First-principles data

| crystal | space group | system | method | EA [eV] |
|---|---|---|---|---|
| LuRu3O9 | P21/m, No. 11 | (001) surface plane, terminated by 2 O, with 2 O and Ru2O beneath, from the bulk band edges | r2SCAN meta-GGA | 6.62 |